formula	system	method	remark	shortest bond length Cl-Mo (to the surface) [Å]	longest bond length Cl-Mo (to the surface) [Å]	height above the adsorbate-free surface's top heavy atom [Å]
bare Mo(110)	Cl atom (bonded to 3 Mo of the surface; one of 2 alike) of the adsorbed product of the step TiCl3* → TiCl2* + Cl* (earlier: TiCl4 dissociates at its bond to Cl), coverage 0.89 per nm²	r²SCAN+rVV10	the product may have lower forms	2.51	2.58	2.0